Simulation summary

Within DFT (r2SCAN), a (10-10) slab of Cu₃Zn (space group P6₃/mmc) (film 8.8 angstroms in thickness) is found to have a surface energy γ of 1.4 J/m2.